First-principles data

Calculations on the Pt(001)/P4mm-BaTiO<sub>3</sub>(001)/Pt(001) junction in short circuit (17 cation planes thick, ending in TiO2, fcc Pt strained to fit the film, abrupt single-domain model, with Al in place of all the outermost cations at its top interface, polarized toward the top interface, at the interface that the polarization points toward) with r2SCAN+rVV10 (remark: not checked against measurements) yield an areal density of contacts from the film's O to the electrode's Pt of 12.7 per nm², a shortest length of contacts from the film's O to the electrode's Pt of 2.11 Å, a mean length of contacts from the film's O to the electrode's Pt of 2.11 Å, an areal density of contacts from the film's Al to the electrode's Pt of 25.4 per nm², a shortest length of contacts from the film's Al to the electrode's Pt of 2.95 Å and a mean length of contacts from the film's Al to the electrode's Pt of 2.95 Å.